compound	symmetry	method	result	experiment
mercury indium telluride HgIn2Te4	No. 111	HSE06 hybrid DFT	calculated min. direct gap 1.40 eV	HgIn2Te4 (phase not stated): smallest direct gap = 0.94 eV
CuNO3	No. 62	HSE06+D3	calculated min. direct gap 2.60 eV; ρ_calc 3.39 g/cm3	-